Calculated properties

r2SCAN on HSE06 geometries predicts that chlorine replacing carbon next to vanadium replacing silicon in 4H-SiC (4H polytype, charge -1, spin 3/2, on the hexagonal site of C and the hexagonal site of Si, about Cs symmetry, nucleus: C with 4 Si at 1.87 to 1.91 Å, 4.53 Å from the atom with the most spin, mean of 3 alike) (remark: in a test radical the isotropic part was over 25% off the all-electron value) has an isotropic HFCC for ¹³C of 6.97 MHz and a ¹³C anisotropic hyperfine parameter b (A∥ = a + 2b) of 0.59 MHz.